Calculated properties

Crystal	Space group	System	Method	Result
Zr2HfS3Se3	Cm	-	rev-vdW-DF2	hole mass (harmonic mean over directions) 0.266 m_e; energy of mixing from HfSSe and ZrSSe in the Cm structure -0.494 meV/atom
ZrHf2Mg	P4mm	(1 1 0) surface plane, 4.4 Å thick film	PET-OMAD-S (machine-learned potential)	surface energy 1.34 J/m2
H6AlO4I	C2/c	Te dopant on an I site (Te(I)), substitution level 1/4	r2SCAN+D3(BJ)-ATM	net spin moment of the cell 1 μB; largest spin moment on one atom 0.449 μB
SnGe2STe2	P3m1	neutral Te-on-S antisite, 24-atom cell, from the pure elements	MACE-MPA-0 (machine-learned potential)	formation energy 0.19 eV
CuNb4Si	P4/mcc	Ag dopant on a Cu site (Ag(Cu)), substitution level 1/8	DFT-PBEsol	substitution energy 1.17 eV
PdTeI	P42/mmc	(001) surface, 11.2 Å film	DFT (LDA)	density of states within about 0.2 eV of the Fermi level 0.309 states/eV per atom
Zn7Ta6	R-3m	(10-11) surface plane, 4.3 Å thick film	HISS	work function 4.15 eV
Ga2La	Cmmm	Y dopant on a La site (Y(La)), 12.5% Y-doped, under -2.4% (11-20) epitaxial strain	optB88-vdW	density of states within about 0.4 eV of the Fermi level 0.539 states/eV per atom